Computed values

amorphous gallium-zinc oxide (5:1 Ga:Zn), Ga atom (bonded to 5 O; 3.88 Å from the defect) at an O vacancy (charge +2; the missing O was bonded to 3 Ga; nearest metals Ga at 1.8 Å, Ga at 2.0 Å, Ga at 2.4 Å, Ga at 3.2 Å and Ga at 3.2 Å); r2SCAN meta-GGA (remark: not checked against measurements; a learned potential made the glass; without the cell's charged background, about 0.2 eV higher per unit of positive charge; with the core hole its sign may differ); Ga 1s binding energy shift in the initial-state approximation, relative to the Ga mean in the pristine film -0.07 eV; initial-state gallium 1s core-electron binding energy minus that of the same atom without the defect 0.12 eV
amorphous indium gallium zinc oxide with an atomic ratio of In:Ga:Zn = 2:1:3, Ga atom (bonded to 4 O; 3.03 Å from the defect) at interstitial H (charge +1; as a hydroxyl; nearest metals Ga at 2.4 Å, Zn at 2.6 Å, Zn at 2.7 Å, In at 2.7 Å and Ga at 3.0 Å); r2SCAN meta-GGA (remark: not checked against measurements; a learned potential made the glass; without the cell's charged background, about 0.2 eV higher per unit of positive charge; with the core hole its sign may differ); Ga 1s binding energy shift in the initial-state approximation, relative to the Ga mean in the pristine film 0.28 eV; initial-state gallium 1s core-electron binding energy minus that of the same atom without the defect 0.08 eV